Simulation summary

We ran r2SCAN on r2SCAN+rVV10 geometries on a polar o-phase (Pca21) HfO$_2$ (111) film with 5 layers of metal ions and vacuum on both sides (polar axis along c, 4 O per surface replaced by 2 F each, per 45 Å² cell) (remark: not checked against measurements) and found that its vacuum level difference between the polar faces (positive minus negative) is -0.51 eV.

When the 6-cation-layer free-standing (0001) slab of hexagonal wurtzite AlN (P63mc) (2×2 lateral cell of 33 Å², positive face decorated with OH⁻ and negative face with H⁺, 1 per face per cell) is calculated with LDA on r2SCAN+rVV10 geometries (remark: not checked against measurements; unsure, as the film's gap is nearly or fully closed in r2SCAN+rVV10; it may have no barrier to the lower form; sensitive to the arrangement of H; only metastable), the vacuum level difference between the polar faces (positive minus negative) is -3.32 eV.